Calculations on an uncharged 180° domain wall in an NbOI2-type monolayer of NbOClBr (Cl above, Br below) (started within a pair of chains, two walls per 4 cells) with PBEsol (remark: not checked against measurements; the wall may be at a saddle, and functionals differ widely) yield a domain wall energy (negative if stripe domains are favored) of 0.73 meV/Å, a width of the domain wall from the steepest gradient between rows of 3.1 Å and a polar displacement ratio u_max/u0 (peak between walls over uniform layer) of 1.
With PBEsol, we obtain for an uncharged 180° domain wall in an SnS-type monolayer of Ge2STe (Ge and S above, Ge and Te below) (started on a row with a lower metal, two walls per 10 cells) (remark: not checked against measurements; the wall may be at a saddle, and functionals differ widely) a domain wall energy (negative if stripe domains are favored) of 56.35 meV/Å, a width of the domain wall from the steepest gradient between rows of 4.5 Å and a polar displacement ratio u_max/u0 (peak between walls over uniform layer) of 0.98.
Calculations on an uncharged 180° domain wall in an SnS-type monolayer of Sn2SSe (Sn and S above, Sn and Se below) (started on a row with an upper metal, two walls per 10 cells) with PBEsol (remark: not checked against measurements; the wall may be at a saddle, and functionals differ widely) yield a domain wall energy (negative if stripe domains are favored) of 10.39 meV/Å, a width of the domain wall from the steepest gradient between rows of 9.9 Å and a polar displacement ratio u_max/u0 (peak between walls over uniform layer) of 0.93.
Calculations on an uncharged 180° domain wall in an SnS-type monolayer of PbGeS2 (Ge and S above, Pb and S below) (started on a row with a lower metal, two walls per 10 cells) with PBEsol (remark: not checked against measurements; the wall may be at a saddle, and functionals differ widely) yield a domain wall energy (negative if stripe domains are favored) of 42.03 meV/Å, a width of the domain wall from the steepest gradient between rows of 4.0 Å and a polar displacement ratio u_max/u0 (peak between walls over uniform layer) of 1.01.